{"formula": "ZrZn2/BP(001) Schottky junction", "xc": "r²SCAN", "γ_int [J/m²]": 1.03}
{"formula": "single-layer BiOI contacted by Re(0001)", "xc": "r2SCAN+rVV10 with HSE06 band edges", "remark": "this method failed a lab check: a barrier's change between two contacts, against spectra", "Schottky barrier height for holes [eV]": 2.68}